DFT results

ordered In0.5Al0.5Sb in R3m, under +4.5% shear between [11-20] and [0001]
functional: PET-OMat-S (machine-learned potential)
lowest q = 0 optical phonon frequency ν_opt (minus sign if imaginary): 35.92 1/cm